According to r2SCAN, the (C_Si–P_Si) defect complex in low quartz (silicon dioxide) (lowest formation energy configuration for each q) (remark: not checked against measurements) has a lowest principal elastic dipole moment at charge +1 and EF = Ev (positive sign: defect expands the lattice) of -9.6 eV, an intermediate principal double-force moment of the defect (elastic dipole, positive = expansive), charge +1, Fermi level at the top of the valence band of -7.2 eV and a most positive principal value of the elastic dipole tensor for charge state +1, Fermi level pinned at the VBM (positive for an expansive defect) of 0.4 eV.
According to LAK on r²SCAN geometries, an O atom (bonded to 2 In and 1 Zn; 2.15 Å from the defect) at interstitial H (charge +1; as a hydroxyl; nearest metals Zn at 2.4 Å, Zn at 2.5 Å, In at 2.6 Å, In at 2.8 Å and Ga at 3.3 Å) in a-InGaZnO₄ (cooling rate 3 K/ps) (remark: such values missed their lab check; a learned potential made the glass) has a C_Q (e²qQ/h) of ¹⁷O of 5.59 MHz.